DFT results

neutral Xe atom interacting with a neutral Bi atom in vacuum, unrestricted formalism, lowest electronic state obtained by scalar-relativistic r2SCAN → number of unpaired electrons (n_α − n_β) at r = 0.4 Å 1, number of unpaired electrons (n_α − n_β) at r = 0.45 Å 1, number of unpaired electrons (n_α − n_β) at r = 0.5 Å 1, number of unpaired electrons (n_α − n_β) at r = 0.6 Å 1, number of unpaired electrons (n_α − n_β) at r = 0.7 Å 3, number of unpaired electrons (n_α − n_β) at r = 1 Å 1
a-InZnO (In:Zn = 1:3), In atom (bonded to 6 O at 2.13 to 2.32 Å), no defects, quench #2 by r2SCAN meta-GGA (remark: such values missed their lab check, which had only other elements; a learned potential made the glass) → quadrupole coupling constant C_Q of ¹¹⁵In 126 MHz, η_Q 0.58
Si2N2O (Cmc21), Al on Si's site, net spin 1 μB at charge 0 and 0 μB at charge -1 by DD-r2SCAN (remark: such values missed their lab check) → Franck–Condon relaxation energy in charge state 0 after a vertical transition from charge state -1 1.01 eV, mean number of phonons emitted (Huang–Rhys factor) on relaxing in charge state 0 from the charge -1 geometry 14, 1D effective phonon energy ħΩ, charge 0, 0/-1 CCD 62 meV, Franck–Condon relaxation energy in charge state -1 after a vertical transition from charge state 0 1.22 eV, mean number of phonons emitted (Huang–Rhys factor) on relaxing in charge state -1 from the charge 0 geometry 16, 1D effective phonon energy ħΩ, charge -1, 0/-1 CCD 71 meV
amorphous SiO2 with 4.1 OH per nm², C atom (in a molecule with no bond to the surface; bonded to H and 2 C; one of 4 alike) of intact adsorbed benzotriazole, coverage 0.69 per nm² by r2SCAN ΔSCF on r2SCAN+rVV10 geometries (remark: its lab check passed, but had no case like this; one small patch, and a learned potential made the glass; the surface is metastable, as it has a lower form) → BE(C 1s) relative to E_vac of the surface prior to adsorption (single-line experimental calibration) 290.05 eV
aqueous conversion of [TiF3(OH)2]⁻ (trigonal bipyramidal, singlet) to [TiOF3(H2O)]⁻ (square pyramidal, singlet), water in the balanced reaction taken as liquid by ωB97M-V/SMD//B3LYP-D4 with no outer waters (remark: not checked against measurements) → standard-state Gibbs free energy change (25 °C) 1.1 kJ mol⁻¹
C segregated to the Σ11 (113)[1-10] symmetric tilt GB in face-centred cubic Rh, at interstitial sites, 2.78 atoms nm⁻² of solute by LAK + Landauer transport (remark: the same calculation in r2SCAN missed its lab check on pure metals' clean boundaries) → additional specific resistance due to the solute 0.045 fΩ m², areal resistance 0.231 fΩ m², mean reflection coefficient for electrons 35.5 %, Landauer conductance per unit area 1.538 ×10¹⁵ S/m²
gas-phase dissociative ionization e⁻ + GaH2(OSiMe3) → GaH(OSiMe3)⁺ (rearranged) + H + 2 e⁻ by ωB97M-V//ωB97X-D3(BJ) (remark: not checked against measurements) → thermochemical onset at 0 K 10.09 eV
perovskite-type SrTiO3, (110) film clamped to the lattice of SrNbO3, space group Cc, pseudocubic axes a ≤ b, single domain at 0 K and fixed strain by DFT (PBEsol) (remark: the same calculation in r2SCAN+rVV10 missed its lab check; the cell is polar, so this may be a frozen ferroelectric's response; omits the quantum motion that keeps real SrTiO3 non-polar) → out-of-plane ε_r between E = −1 and +1 MV/cm 78.9, out-of-plane induced polarization at 1 MV/cm 6.89 μC cm⁻², stored energy density U (E = 1 MV/cm, out of plane) 3.59 J/cm³
CNC(CH2)NC adsorbed on Ru(0001) precovered with 7.9 CH per nm², 1.02 nm² cell by r2SCAN+rVV10//rev-vdW-DF2 (remark: the same calculation in rev-vdW-DF2 missed its lab check on clean surfaces; the layer rearranges into a lower form than its reference; the layer has a lower arrangement that the search missed) → E_form (ref. CH4(g), NH3(g), H2(g)) 6.46 eV, adsorption energy difference from the bare surface (positive if weaker) 0.62 eV
orthorhombic YIrGe2 (Immm), structure optimized with r2SCAN, axes chosen so that c > b > a by HSE06 hybrid DFT → ballistic conductance per unit area across the (001) plane 0.186 ×10¹⁵ S/m², ballistic conductance per unit area across the (100) plane 0.422 ×10¹⁵ S/m², ballistic conductance per unit area across the (010) plane 0.175 ×10¹⁵ S/m², ballistic conductance per unit area across the (110) plane 0.396 ×10¹⁵ S/m², ballistic conductance per unit area across the (101) plane 0.418 ×10¹⁵ S/m², ballistic conductance per unit area across the (011) plane 0.182 ×10¹⁵ S/m²
F_O defect in a-In-Ga-Zn-O with a cation ratio of In:Ga:Zn = 5:1:3, E_F at CBM, vs. ½F2 and ½O2, original O-site coordination: 1 Zn (2.10 Å) + 3 In (2.10, 2.12, 2.33 Å) by HSE06 hybrid DFT (remark: a learned potential made the glass; not checked against measurements; one site in one model) → formation energy at charge +1 -1.10 eV
gaseous TiCl3(OEt), name: trichloro(ethoxo)titanium by ωB97M-V without VV10//ωB97X-D3(BJ) → μ 3.98 D